Computed values

compound	space group	system	theory	remark	result
MoSeTe	-	sheet, -1.5% uniaxial strain along a shortest lattice vector	PBE	doubtful	electron affinity 3.43 eV
InZr3N4	Pm-3m	-	PBE	doubtful: it includes the strain energy of another functional's geometry	formation energy -1.11 eV per atom
GaBP2	P-4m2	-	MACE-MPA-0 (machine-learned potential)	-	bulk modulus 96 GPa
NiPtCoFe	Pmm2	-1.6% uniaxial strain along [010]	vdW-DF-C09	-	density of states within about 0.2 eV of the Fermi level 1.042 states/eV per atom; mean Fermi velocity 2.757 10⁵ m/s; spin polarisation near the Fermi level -58.76 %; largest spin moment on one atom 2.714 μB
hexagonal Gd2O3	P-3m1	-	PBE	-	largest spin moment on one atom 6.775 μB
W2SeTe3	P3m1	at 3 GPa	HSE06@PBE	-	theoretical smallest direct gap 1.484 eV
lithium aluminum selenide (LiAlSe2)	Pna2_1	-	WC	-	mean electron effective mass 0.25 electron masses
SrK2C2O6	R-3m	-	PBEsol	-	static dielectric constant 7.2